1. ordered Sb2Se1.5S1.5 [P2_1/m]: r²SCAN+rVV10 highest phonon frequency 328 cm-1, highest longitudinal phonon frequency at gamma 328 cm-1, mean phonon frequency 142 cm-1, Debye temperature of the mean phonon frequency 273 K, widest phonon gap 9 cm-1, zero point energy 26.5 meV/atom
2. Ag2HgSnSe2S2 [C2], mobile electrons: HSE06 + SOC Seebeck coefficient at 300 K (doping 1e+18 per cm³) -216 μV/K, Seebeck coefficient at 300 K (doping 1e+19 per cm³) -76 μV/K, Seebeck coefficient at 300 K (doping 1e+20 per cm³) -23 μV/K
3. Mo3Te4 [R-3]: r2SCAN (remark: may be too low, without LO-TO splitting) highest phonon frequency 264 cm-1
4. Nb2Cr3Al [R-3m]: r2SCAN phonon energy below which half of the resistivity at 77 K lies 20 meV
5. Na2SiO3 [Cmc21]: r2SCAN vibrational free energy (50 K) 76 meV/atom, vibrational free energy (100 K) 74 meV/atom, vibrational free energy (200 K) 66 meV/atom, vibrational free energy (298 K) 50 meV/atom, vibrational free energy (600 K) -32 meV/atom, vibrational free energy (1000 K) -195 meV/atom
6. BaSn3O4 [P-62c], evaluated at temperature T = 600 K: r2SCAN median speed (heat carriers along the best direction) 2.0 km/s, median lifetime (heat carriers along the best direction) 5.5 ps
7. Ba3La4O9 [R3]: r2SCAN vibrational free energy (50 K) 39 meV/atom, vibrational free energy (100 K) 35 meV/atom, vibrational free energy (200 K) 17 meV/atom, vibrational free energy (298 K) -11 meV/atom, vibrational free energy (600 K) -138 meV/atom, vibrational free energy (1000 K) -365 meV/atom
8. Li3NdSb2 [P-3m1], free holes: r²SCAN + SOC (remark: The undoped crystal's own electrons and holes change the coefficient by 10 μV/K or more up to 10¹⁹ per cm³ at 300 K, up to 10²⁰ at 600 K and up to 10²⁰ at 900 K, and the second set's often at heavier doping and lower temperature too. Those values, of which some even have their sign reversed, hang on the overlap, and on giving electrons and holes the same relaxation time. r2SCAN can close a real gap. In the DFT code and without spin-orbit coupling, HSE06 gives these bands a gap of 0.07 eV) Seebeck coefficient at 300 K (doping 1e+18 per cm³) -37 μV/K, Seebeck coefficient at 300 K (doping 1e+19 per cm³) -29 μV/K, Seebeck coefficient at 300 K (doping 1e+20 per cm³) 48 μV/K, Seebeck coefficient at 300 K (doping 1e+21 per cm³) 21 μV/K